Calculated properties

Crystal  Symmetry  Method  Remark  Formation energy per atom [eV/atom]
C7H6N2O8  #5  r²SCAN+D3(BJ)  -  -0.50
ordered TaW0.5Mo2.5  #139  PET-MAD-S 1.6 (machine-learned potential)  -  -0.12
SnCdAsSb  #9  DFT-PBEsol  -  -0.03
ZrCrSi4C6  Pmm2  DFT-PBEsol  -  -0.01
Zn8Pd  #139  DFT (LDA)  doubtful: it includes the strain energy of another functional's geometry  -0.12
Ru3Ir3W2  #164  DFT-PBEsol  -  -0.27
SnPb2S2Te  #139  RPA@r²SCAN  -  -0.50
Ni4W3  #139  PET-OMat-S (machine-learned potential)  -  0.04
BiBaK  #216  PET-MAD-S 1.6+D3(BJ) (machine-learned potential)  -  -0.92
Mo2WPd3AlGe2  Pm  hybrid DFT (HSE06)  doubtful: it includes the strain energy of another functional's geometry  -0.10
Al2Ca2S5  #164  rev-vdW-DF2  -  -1.66
InAl4N2As3  R3m  DFT (r2SCAN)  -  -0.50